Relaxed structures from a DFT study of interstitial N near the interface of amorphous HfO2 on amorphous In3GaZn2O8

They can include metastable forms and reference structures, such as a clean host or a free molecule. Learned potentials proposed many of the starting structures, and made any amorphous part.

A periodic cell (Ga20Hf80In60NO320Zn40, charge +2, net moment 1 μB), relaxed in HSE06:
521
Lattice="11 11 0 -11 11 0 0 0 26.6804" pbc="T T T"
O -3.092 12.073 0.028
O 5.134 14.348 0.1
In -9.263 9.321 0.175
O 4.384 5.522 0.34
In 1.719 9.121 0.278
O 4.396 16.913 0.295
O -6.046 11.107 0.547
O 4.241 11.011 0.633
Ga 0.833 4.029 0.728
O 3.522 8.137 0.692
O -7.529 8.362 0.678
Ga 0.797 15.18 0.74
In -1.326 1.751 0.918
O -0.475 5.359 0.943
O -0.585 16.549 0.874
In -1.373 12.931 0.956
O 0.449 7.731 1.15
N 6.315 8.883 1.136
O 7.154 9.905 1.134
Zn 4.784 12.771 1.148
Zn -5.86 12.941 1.102
O 0.321 18.878 1.099
O -3.956 5.387 1.412
Zn -4.048 7.511 1.422
O -3.503 9.717 1.417
O -2.098 7.369 1.596
O -4.008 16.558 1.658
In -1.357 9.428 1.79
O -10.214 10.287 1.845
In -8.995 11.991 1.844
In -1.167 20.392 1.788
O 0.569 2.53 1.875
In -6.121 9.581 1.923
O 0.779 10.205 1.872
O 1.931 16.183 1.887
O 1.926 4.978 2.001
O 0.546 13.749 1.968
Zn 5.728 15.102 1.962
In 3.627 6.345 2.091
In 3.676 17.628 2.071
In 4.403 9.517 2.198
Zn -3.728 11.46 2.244
O -2.224 18.63 2.3
In -2.135 5.265 2.355
Ga 0.708 6.377 2.412
O 9.122 11.277 2.391
O -7.386 13.214 2.405
In -2.07 16.316 2.395
Ga 0.749 17.554 2.392
O -1.695 11.457 2.498
Zn 7.156 11.455 2.533
In 1.628 12.017 2.476
O 6.277 13.226 2.512
O -4.528 13.361 2.49
Zn 6.883 7.446 2.591
O 3.392 13.145 2.575
Zn -5.004 15.192 2.566
O -5.607 7.703 2.732
O -1.885 3.169 2.752
O -1.872 14.265 2.789
O -7.848 10.484 2.922
O 4.985 7.62 3.091
O 2.102 7.299 3.24
O 2.122 18.476 3.206
O 2.929 10.448 3.317
Zn 3.025 14.932 3.264
O 4.629 16.067 3.283
Zn 2.998 3.752 3.387
O 5.659 10.644 3.545
O -5.182 10.766 3.509
O 4.574 4.97 3.551
O -0.529 5.933 3.68
O -0.401 16.893 3.654
In 1.591 20.366 3.734
In 1.415 9.102 3.821
Zn -6.743 11.887 3.842
O -0.766 9.12 3.905
Zn 7.606 13.594 3.921
O -0.6 20.194 3.947
In -0.077 3.35 4.016
Zn 4.225 11.955 3.954
Zn -3.237 13.469 4.005
In -0.021 14.567 4.04
O 0.571 1.306 4.326
O -3.119 5.621 4.255
O -3.024 16.651 4.304
O 0.614 12.361 4.35
In 9.864 11.151 4.531
In -5.242 6.541 4.597
In -1.106 11.155 4.561
In -1.772 18.455 4.558
In -1.817 7.378 4.662
O 7.13 8.082 4.653
O 1.771 3.949 4.809
O -3.76 8.104 4.829
O 7.889 11.662 4.83
O 1.872 15.055 4.764
In 5.445 6.545 4.887
O -3.026 11.715 4.96
In -4.396 9.944 5.305
In 6.527 9.881 5.351
O -7.58 12.336 5.471
O 3.45 12.333 5.619
O 3.812 17.912 5.637
O -1.267 3.675 5.657
O -3.953 14.132 5.71
O 7.011 14.088 5.691
O -1.207 14.683 5.691
O 3.615 6.856 5.843
O -9.159 9.321 5.783
Ga -2.965 4.658 5.881
O 1.733 9.214 5.854
Ga -2.91 15.681 5.891
In 2.468 5.161 6.334
O -4.731 5.511 6.337
O -6.292 9.731 6.281
In -9.526 12.118 6.252
In 1.503 12.112 6.32
In 2.6 16.287 6.261
O 4.66 9.654 6.377
O -4.71 16.539 6.412
Ga -7.653 8.465 6.516
O -0.379 11.037 6.54
O 10.574 11.027 6.529
O -1.193 18.923 6.488
O -1.177 7.889 6.554
Ga 3.234 8.458 6.653
Ga -6.791 11.419 6.88
In 7.594 12.403 6.903
Zn -5.516 14.587 6.921
Zn 5.463 14.563 6.911
Zn 0.249 20.159 6.933
Zn 0.192 9.151 7.041
Ga 4.222 11.362 7.01
In -3.415 12.431 6.982
O 7.408 10.334 7.163
O -3.592 10.358 7.194
O 5.553 12.534 7.423
O -5.475 12.569 7.387
O 3.8 4.226 7.54
O -2.256 5.278 7.491
O 3.808 15.259 7.528
O -2.229 16.296 7.51
O 0.992 16.52 7.489
O 0.914 5.483 7.573
In -0.506 3.928 7.693
In -0.439 14.973 7.704
O 0.81 2.239 7.92
O -8.3 11.298 7.893
Ga -1.881 18.048 7.919
Ga -1.902 7.01 7.958
O 2.675 11.228 7.958
O 0.823 13.239 7.96
O -1.977 2.273 8.061
O -1.944 13.305 8.08
Zn -4.686 6.037 8.165
Zn -4.614 17.029 8.25
O 2.841 19.09 8.251
O 2.792 8.078 8.386
In -0.743 11.577 8.599
In 10.274 11.554 8.571
O -3.511 7.54 8.739
O 7.518 7.573 8.729
O -4.69 15.066 8.826
O 6.3 15.056 8.817
O 0.459 20.738 8.83
O 0.41 9.756 8.899
Zn 1.458 17.726 8.985
Zn 1.414 6.704 9.052
In -4.011 9.641 9.077
In 7.012 9.668 9.09
O -0.647 7.013 9.31
O -0.62 18.018 9.265
Zn -5.612 12.301 9.409
Zn -8.894 12.929 9.357
Zn 2.09 12.926 9.411
In -8.401 9.781 9.503
Zn 5.415 12.325 9.456
In 4.29 4.455 9.591
In 2.534 9.768 9.601
O -6.022 10.374 9.566
O 4.999 10.389 9.567
In 4.282 15.446 9.579
O -2.017 10.037 9.749
O 9.024 10.029 9.718
O 7.278 12.216 9.738
O -3.741 12.259 9.707
In -3.017 3.331 9.76
O -1.012 4.209 9.807
O -5.755 6.396 9.834
In -2.995 14.357 9.759
O -0.973 15.222 9.806
O 5.269 6.394 9.874
O -7.035 13.442 9.892
O 3.956 13.432 9.905
O 2.635 16.644 10.25
Ga -0.511 19.787 10.243
O 2.644 5.658 10.278
Ga -0.563 8.79 10.296
O -0.588 1.188 10.514
O -0.616 12.187 10.548
O -8.7 11.435 10.726
O 1.297 19.018 10.695
Ga -1.24 5.887 10.793
O 1.259 8.033 10.751
O 2.275 11.44 10.789
Ga -1.21 16.902 10.769
In -4.026 7.041 10.985
In 7 7.059 11.028
In 3.775 7.179 11.142
O -4.393 9.057 11.148
In 3.755 18.174 11.123
O 1.636 2.957 11.186
O -3.024 5.253 11.171
O 6.618 9.066 11.151
O 1.625 13.953 11.208
O -3.001 16.265 11.157
In -2.538 11.579 11.25
In 8.522 11.561 11.252
O -1.845 18.656 11.32
O -1.878 7.651 11.351
O -7.467 9.135 11.54
Ga -5.87 10.112 11.542
Ga 5.14 10.121 11.534
In -0.405 3.018 11.579
O 3.544 9.139 11.555
In -0.414 14.022 11.6
O -2.504 2.683 11.775
Zn -10.249 11.376 11.838
O -2.511 13.699 11.771
Zn 0.707 11.374 11.876
In -7.443 12.902 11.919
In 3.539 12.91 11.95
O 4.042 4.064 12.102
In 2.025 4.769 12.12
O -0.241 9.684 12.121
O 4.03 15.059 12.103
In 2.013 15.782 12.106
O -0.207 20.682 12.072
O -0.138 5.226 12.165
O -5.586 11.862 12.216
O 5.405 11.875 12.218
O -0.144 16.228 12.168
O -5.615 6.746 12.543
O 5.394 6.755 12.57
In 1.295 8.322 12.815
In 1.323 19.324 12.771
Zn -2.968 4.194 12.904
Zn -2.946 15.221 12.9
O -2.968 10.694 13.027
O 8.038 10.669 13.008
O -0.166 1.516 13.15
In -1.91 8.791 13.107
In -1.876 19.788 13.081
O 2.595 6.597 13.188
O -0.184 12.523 13.185
O 2.584 17.588 13.16
Ga 4.984 5.085 13.266
Ga 4.955 16.094 13.267
O -8.374 12.008 13.564
O 2.625 12.008 13.607
O -5.81 9.839 13.663
O 5.195 9.852 13.67
O -4.602 15.078 13.783
O 6.382 15.111 13.803
O -0.324 7.485 13.873
O -0.3 18.498 13.858
O 1.233 3.934 13.956
Zn -5.15 8.034 13.984
Zn 5.872 8.054 14.019
O 1.229 14.938 13.956
O -3.29 7.753 14.135
O -3.273 18.714 14.069
Hf -4.625 11.374 14.219
Hf 6.357 11.411 14.188
Zn -7.627 10.366 14.332
O -1.805 4.586 14.407
Hf -0.035 5.574 14.359
Zn 3.38 10.359 14.361
O -1.803 15.607 14.415
Hf -0.027 16.589 14.37
O -8.76 8.768 14.642
Hf 1.204 2.025 14.684
O 2.216 8.772 14.686
Zn 9.81 11.729 14.678
Zn -1.21 11.755 14.726
Hf 1.191 13.048 14.694
O 4.348 5.292 15.011
O 4.314 16.3 15.007
O -5.759 12.905 15.089
O 5.214 12.939 15.083
Hf 3.162 6.974 15.314
O 8.091 11.442 15.344
Hf 3.135 18.007 15.347
O -10.486 10.962 15.375
O 0.518 10.989 15.419
O -2.898 11.382 15.423
Zn -2.717 6.729 15.598
Zn -2.704 17.717 15.553
O -0.55 2.434 15.664
O -6.093 7.962 15.697
O 4.88 8.002 15.701
O -0.56 13.454 15.688
O 1.49 5.94 15.805
Hf -5.134 14.858 15.754
Hf 5.822 14.92 15.769
O 1.489 16.909 15.81
O -0.996 5.94 16.242
O -5.138 10.722 16.168
O 5.872 10.774 16.178
O -8.517 13.401 16.221
O 2.481 13.362 16.242
O -7.876 10.721 16.293
O 3.163 10.683 16.341
O 7.494 13.81 16.347
O -0.987 16.954 16.261
Hf -1.745 3.856 16.413
O -4.049 5.454 16.413
O -3.478 13.768 16.389
Hf -1.746 14.893 16.441
O -3.969 16.389 16.378
Hf -9.629 9.74 16.67
Hf 1.368 9.742 16.662
Hf -6.627 12.187 16.831
Hf 4.353 12.233 16.814
O 7.627 7.928 17.044
O -3.312 7.931 17.108
Hf -5.147 8.918 17.209
O 2.493 18.821 17.242
O 2.52 7.816 17.289
Hf 5.83 8.969 17.258
Hf -3.153 11.893 17.347
Hf 7.814 11.916 17.256
O -6.273 14.382 17.34
O -0.181 19.281 17.318
O -0.176 8.272 17.384
O 4.674 14.415 17.361
O 0.147 4.117 17.582
Hf 0.609 6.375 17.614
O 9.498 10.681 17.643
O 0.148 15.112 17.603
Hf 0.679 17.42 17.632
O -1.432 10.66 17.699
Hf 2.015 3.296 17.908
Hf 2.008 14.292 17.922
O -1.771 2.072 18.248
O -2.338 4.66 18.205
O -5.028 12.24 18.296
O 5.971 12.306 18.275
O -1.742 13.023 18.334
O -2.353 15.611 18.259
Hf -3.917 17 18.338
Hf -1.929 19.788 18.277
Hf -3.897 6.009 18.383
O 5.31 7.333 18.39
O -5.649 7.355 18.447
Hf -1.91 8.805 18.395
O -6.45 9.871 18.53
O -3.716 10.035 18.538
O 7.253 10.052 18.467
O 1.409 10.612 18.505
O -9.723 10.666 18.469
O -7.624 12.877 18.647
O 2.189 5.194 18.671
O 4.593 9.817 18.72
O 3.389 12.872 18.691
O 2.228 16.16 18.693
O 0.877 2.108 19.1
O 0.886 13.113 19.107
Hf 3.508 8.069 19.158
Hf -0.425 11.514 19.274
Hf 10.417 11.543 19.274
Hf -0.93 3.689 19.413
Hf -7.314 8.142 19.413
Hf -5.729 13.956 19.401
Hf 5.213 13.978 19.429
Hf -0.918 14.638 19.438
O 6.098 15.724 19.411
O -4.953 15.773 19.392
O -2.624 18.151 19.439
O -0.299 5.889 19.506
O -2.638 7.18 19.526
O -0.277 16.876 19.496
O 1.578 18.698 19.728
O 1.486 7.738 19.767
O -0.87 20.35 19.896
Hf -8.516 11.646 20.023
O -0.901 9.477 20.055
Hf -5.033 10.718 20.064
Hf 6.287 11.031 20.099
Hf 2.692 11.544 20.087
O 3.672 6.602 20.547
O 6.829 13.235 20.469
O -4.173 13.313 20.499
Hf 1.562 5.788 20.602
Hf 1.592 16.768 20.602
O -1.151 2.022 20.701
O -2.265 4.51 20.735
O -8.272 9.713 20.735
O -6.49 12.009 20.686
O 3.696 17.538 20.669
O 3.034 9.567 20.77
O 4.607 12.057 20.757
O -1.092 12.868 20.791
O -2.194 15.434 20.824
O -5.907 9.048 20.912
O 8.103 10.883 20.89
O 0.537 4.013 20.993
O 0.848 11.12 20.998
O -10.388 11.17 20.981
O 0.576 14.989 20.971
Hf -1.644 6.362 21.149
O -6.719 14.658 21.062
Hf -1.651 17.329 21.099
Hf 0.719 20.047 21.148
O 4.414 14.694 21.21
Hf 0.84 9.058 21.276
O -3.623 10.616 21.433
O 5.95 9.655 21.619
O -8.699 12.911 21.637
O 2.41 12.933 21.64
O 0.178 6.974 21.914
Hf 7.456 14.467 21.882
O 0.162 17.964 21.857
Hf 0.357 2.165 22.014
Hf 0.458 13.159 22.022
Hf -3.534 14.392 21.978
O -2.964 18.632 21.961
Hf 4.433 5.472 22.075
O -2.82 7.688 22.118
Hf 4.452 16.511 22.272
O -4.517 5.234 22.374
Hf 8.063 9.591 22.363
O -4.552 16.124 22.359
O 2.341 5.636 22.471
O 2.313 16.59 22.518
Hf 4.17 9.139 22.598
Hf -7.082 9.194 22.584
Hf -6.863 13.147 22.577
Hf -2.621 9.617 22.741
Hf 4.144 13.168 22.704
O -0.865 20.375 22.7
O 1.985 19.573 22.817
O 2.134 8.517 22.86
O -0.583 9.437 22.857
O 5.027 7.266 23.045
O -2.046 5.439 23.072
O -6.77 11.085 23.112
O -2.118 16.501 23.102
O -2.186 2.689 23.241
O 4.071 11.07 23.154
O 6.184 13.329 23.189
O -4.9 13.369 23.232
O -6.2 7.432 23.263
O -2.362 13.731 23.538
O 0.614 0.66 23.645
O 4.081 4.094 23.566
Hf -3.787 17.65 23.627
Hf -3.646 6.641 23.747
O 0.524 11.831 23.653
O 0.316 14.326 23.746
O 4.104 15.061 23.707
Hf 1.419 17.855 23.749
O 0.397 3.227 23.765
Hf 1.375 6.84 23.781
O 7.226 8.702 24.135
O 8.531 10.938 24.072
O -3.63 8.661 24.26
O -2.225 10.822 24.39
Hf -1.262 4.231 24.518
O -7.801 12.908 24.503
Hf -0.498 21.243 24.512
Hf 7.509 12.825 24.645
Hf -1.376 15.273 24.563
O 4.146 9.065 24.741
O 3.174 12.881 24.67
O -7.241 9.292 24.844
Hf -0.246 10.283 24.763
O -0.028 16.95 24.842
O 0.017 5.813 24.936
O -5.192 5.885 24.95
O 5.844 5.896 25.047
O 2.902 6.272 24.994
O -4.805 11.202 24.964
Hf -3.805 13.038 24.968
O 2.856 17.347 25.029
O 6.02 11.346 25.139
Hf 1.154 1.886 25.215
O 0.576 8.303 25.219
Hf 3.924 11.048 25.228
Hf 1.08 13.05 25.191
O 0.593 19.536 25.175
Hf -6.818 11.208 25.251
O -3.002 3.583 25.464
Hf 3.931 4.131 25.52
O -2.528 6.276 25.468
O -2.579 17.455 25.477
Hf 4.464 7.264 25.614
Hf -6.447 7.492 25.555
O 1.939 10.648 25.591
Hf 7.456 10.017 25.68
Hf 3.844 15.434 25.661
O -2.999 14.765 25.751
Hf -3.534 9.947 25.991
O -5.612 13.807 26.031
O -0.149 0.518 26.086
O -0.404 3.098 26.17
Zn -4.06 4.981 26.245
O -0.169 11.797 26.236
O -0.421 14.296 26.206
O 2.118 14.626 26.245
Hf -0.859 18.165 26.189
O -1.686 20.168 26.216
O 2.187 3.477 26.265
O -1.523 9.179 26.292
Hf -0.887 7.097 26.351
O -8.623 11.374 26.432
O 8.099 11.967 26.448
Zn -3.968 16.281 26.45
O -4.898 8.393 26.515
O 6.239 8.411 26.587
